## clean Ir(111) surface, surface Ir atom (bonded to 9 Ir, and to N of the adsorbate; 0.1 Å above the adsorbate-free surface's top heavy atom) beside intact adsorbed tBuNH2, surface coverage 0.98 nm⁻²
PBEsol ΔSCF on r2SCAN+rVV10 geometries results
remark: its lab check passed, but had no case like this
E_B(Ir 4f7/2) (E_F = 0, calibrated to one experimental line): 60.67 eV
Ir 4f7/2 binding energy shift relative to the substrate peak: -0.14 eV